{"compound": "Al4Ir2Ru5CoTi4", "space_group": "Imm2, no. 44", "system": "middle pair", "method": "HSE06", "DOS near EF (about ±0.4 eV) [states/eV per atom]": 0.146}
{"compound": "HfZr3S8", "space_group": "R-3m", "system": "sheet, 3 layers", "method": "rVV10", "IP [eV]": 6.5}
{"compound": "Sc2NiIn", "space_group": "P4/mmm", "system": "(110) surface, 6.7 Å film", "method": "r²SCAN", "γ_surf [J/m²]": 1.2}
{"compound": "Cd4OSe3", "space_group": "Pmn2_1, no. 31", "method": "BEEF-vdW", "volume [A^3/atom]": 27}
{"compound": "Sn2AgBa2", "space_group": "C2/m, no. 12", "method": "r²SCAN", "remark": "doubtful: this method may have relaxed the cell to another structure than the given one", "enthalpy of formation [eV atom⁻¹]": -0.7}
{"compound": "Zr2BN", "space_group": "Cmcm, no. 63", "system": "(100) facet, 8.3 Å film", "method": "PBEsol", "DOS near EF (about ±0.2 eV) [states/eV per atom]": 0.533}
{"compound": "Gd2Co7-type Ni7Y2", "method": "MACE-MPA-0 (machine-learned potential)", "volume [A^3/atom]": 14}
{"compound": "Mn3Si (trimanganese silicide)", "space_group": "Pmmn, no. 59", "system": "(100) facet, 6.1 Å film", "method": "PBEsol", "remark": "doubtful", "γ_surf [J/m²]": 2.3}